{"compound": "anosovite-type tantalum(V) nitride", "system": "Pt_i defect", "method": "r2SCAN with HSE06 band edges", "remark": "a lower state may be missing; a further charge may be stable", "lowest thermodynamically stable charge state [e]": 0.00}
{"compound": "OH-terminated α-cristobalite SiO2(101) with 4.9 OH nm⁻² as single silanols", "system": "reaction O-H* + GeF4 → O-GeF3* + HF (first ligand exchange), periodic cell with a 1.63 nm² cross section", "method": "r2SCAN+rVV10", "remark": "the saddle covers only part of the step", "vibrational zero-point contribution to the energy barrier from the adsorbed state [eV]": -0.05, "zero-point vibrational energy (ZPVE) correction to the transition state energy with respect to the isolated reactants [eV]": -0.01}